compound & symmetry & method & result & lab value \\
\hline
AgSc(CO3)2 & C2/c & DFT-HSE06 & calculated least direct gap 4.94 eV; calculated band gap with spin-orbit coupling 4.91 eV & - \\
BaNiS$_2$O$_8$ & C2/m, monoclinic & DFT-HSE06 & calculated least direct gap 5.79 eV & - \\
Co$_3$TeO$_8$ & P6$_3$mc, hexagonal & DFT-HSE06 & calculated least direct gap 1.80 eV; calculated band gap with spin-orbit coupling 1.58 eV & - \\
Tl2Pt2O7 & Fd-3m & DFT-HSE06 & calculated least direct gap 1.93 eV; calculated band gap with spin-orbit coupling 1.70 eV; calculated least direct gap with spin-orbit coupling 1.70 eV & - \\
C$_{11}$H$_{11}$NOS$_2$ & P$\bar{1}$, triclinic & DFT-HSE06 & calculated least direct gap 3.03 eV; calculated band gap with spin-orbit coupling 3.03 eV & - \\
C$_6$H$_{14}$N$_4$O$_8$S$_2$ & Cc, monoclinic & DFT-HSE06 & calculated least direct gap 4.65 eV; calculated band gap with spin-orbit coupling 4.65 eV & - \\
PdHg$_2$KBr$_8$ & P$\bar{1}$, triclinic & r²SCAN+rVV10 & calculated least direct gap 0.76 eV; calculated band gap with spin-orbit coupling 0.68 eV & - \\
RhCrLi$_4$O$_6$ & P1, triclinic & DFT-HSE06 & calculated least direct gap 1.86 eV & - \\
rutile (titanium dioxide) & - & DFT-HSE06 & calculated least direct gap 3.38 eV; calculated band gap with spin-orbit coupling 3.38 eV & smallest direct gap = 3.2 eV (rutile), band gap = 3.0 eV (rutile, bulk) \\
C$_{12}$H$_{12}$FNO$_3$ & P$\bar{1}$, triclinic & DFT-HSE06 & calculated least direct gap 3.21 eV; calculated band gap with spin-orbit coupling 3.21 eV & - \\
CdSrRb$_2$P$_2$ & Pmc2$_1$, orthorhombic & r²SCAN+rVV10 & calculated least direct gap 0.97 eV & - \\
LiBC (lithium borocarbide) & P6$_3$/mmc, hexagonal & DFT-HSE06 & calculated least direct gap 1.94 eV; calculated band gap with spin-orbit coupling 1.62 eV & - \\
PuK$_3$Rb$_2$O$_6$ & C2/m, monoclinic & DFT-HSE06 & calculated least direct gap 3.53 eV & - \\
Co3Mn3Sb2O16 & P1 & r²SCAN+U & calculated least direct gap 1.50 eV; calculated band gap with spin-orbit coupling 1.45 eV & - \\
Ra$_2$P$_2$S$_6$ & P2$_1$/c, monoclinic & DFT-HSE06 & calculated least direct gap 4.34 eV; calculated band gap with spin-orbit coupling 4.17 eV; calculated least direct gap with spin-orbit coupling 4.33 eV & - \\
ZrMnLa$_2$S$_6$ & P2$_1$/c, monoclinic & DFT-r2SCAN & calculated least direct gap 1.57 eV & - \\